Q: What does LDA give for Au₃Na₂RbSb₂ [#166]?
A: The formation energy is -0.37 eV per atom.